DFT results

formula  space group  method  result
Ba2Au6AlGe (barium gold aluminum germanide)  Immm, no. 71  r²SCAN  formation energy -0.56 eV atom⁻¹
Sr2HfZrAs4  P2/m  r²SCAN  formation energy -1.35 eV atom⁻¹
Zr6RuN (zirconium ruthenium nitride)  P-1, no. 2  r²SCAN  unscreened Drude plasma energy 2.73 eV; minimum unscreened ħω_p over polarizations 2.48 eV; lowest bulk plasmon energy 16.33 eV; solar-weighted absorptance of an optically thick sample 43 %; visible light transmittance of a 10 nm film 20 %; bandwidth of hyperbolic dispersion 0.00 eV
La12GaSi5 (lanthanum gallium silicide)  Immm, no. 71  r²SCAN  44 component of the elastic stiffness tensor in Voigt notation 26.1 GPa; 55 component of the elastic stiffness tensor in Voigt notation 19.7 GPa; 66 component of the elastic stiffness tensor in Voigt notation 19.5 GPa